1. asymmetric 61.9° grain boundary (1 -5 5)/(-7 -1 1) (Σ17) in fcc Ag: r²SCAN interface excess volume per area 0.20 Å